When the (100) face of NiAgCu₅ (I4mm, no. 107) (6.6 Å thin film) is calculated with DFT-LDA, the WF is 4.74 eV.

When the (010) surface of Pt2AuZn6 (C2/m) (5.7 Å film) is calculated with HSE12s, the WF is 4.41 eV.

When a 2D form of MnSnS₄ is calculated with DFT (PBEsol), the WF is 6.18 eV.

When the (10-10) surface of MgCuAs (P63mc) (17.7 Å film) is calculated with vdW-DF (remark: doubtful), the WF is 4.49 eV.

We ran DFT (PBEsol) on the (11-20) surface of LiZrSe2 (P-3m1) (11.0 Å film) and found that its WF is 4.22 eV.

We ran HSE06 hybrid DFT on the (100) face of IrCu (P4/nmm, no. 129) (10.8 Å thin film) and found that its WF is 4.83 eV.

When the (010) face of W₄Ni₃ (Cm, no. 8) (5.3 Å thin film) is calculated with WC (remark: doubtful: the cells may differ in a second way, such as a distortion that only some of them made, so their differences needn't come from the stated change), the WF is 3.92 eV.

When the (001) surface of Pd3Cu2 (P4/mmm) (9.0 Å film) is calculated with HSEsol, the WF is 5.22 eV.

We ran DFT-LDA on the (100) surface of Ta3Al2 (P4/mbm) (6.9 Å film) and found that its WF is 4.51 eV.

We ran DFT-LDA on the (101) face of TiRu₃Al₂ (P4/mmm, no. 123) (11.4 Å thin film) and found that its WF is 4.17 eV.

We ran vdW-DF-cx on the (101) face of Sr₄Zn (I4/m, no. 87) (14.9 Å thin film) and found that its WF is 1.05 eV.

We ran r2SCAN meta-GGA on the (100) surface of Sc4FeCo3 (I4/mmm) (6.5 Å film) and found that its WF is 4.10 eV.

When the (001) surface of Ag2ClF2 (Fddd) (7.1 Å film) is calculated with r2SCAN+D3(BJ)-ATM, the WF is 6.58 eV.

We ran DFT (PBEsol) on the (101̄0) face of Ti₆PtTe₂ (P6̄2m, no. 189) (6.2 Å thin film) and found that its WF is 3.77 eV.

We ran WC on the (110) face of YSc₈ (I4/mmm, no. 139) (6.9 Å thin film) and found that its WF is 2.25 eV.

We ran DFT-LDA on the (100) face of IrPt₄Pd₃ (I4/mmm, no. 139) (9.7 Å thin film) and found that its WF is 5.70 eV.